With LDA, we obtain for monoclinic W₃MoSe₄Te₃S (Pm) (remark: doubtful: it includes the strain energy of another functional's geometry) a ΔHf of -0.49 eV/atom.

With PBE, we obtain for rock-salt CdO a ΔHf of -1.02 eV/atom. In the lab, it shows a formation enthalpy of -61.7 kcal/mol (monteponite, 298 K).

Calculations on a 2D sheet of ordered SiSe₁.₅S₀.₅ with PET-OMAD-S (machine-learned potential) yield a ΔHf of -0.47 eV/atom.

Calculations on monoclinic RbGeCl₃ (P2₁/m) with PET-MAD-S 1.6 (machine-learned potential) yield a ΔHf of -1.52 eV/atom.

With PBEsol, we obtain for cubic BeCoNiGe (F4̄3m) a ΔHf of -0.33 eV/atom.

With PBE, we obtain for cubic ordered In₀.₇₅Ga₀.₂₅P (P4̄3m) a ΔHf of -0.27 eV/atom.

Calculations on a sheet of Cd2SbPS6 (Cm) (1 layer) with PBE+D3(BJ) yield a ΔHf of -0.30 eV/atom.

With PBE+D3(BJ), we obtain for rhombohedral ordered NiS₀.₅Te₀.₅ (R3m) a ΔHf of -0.23 eV/atom.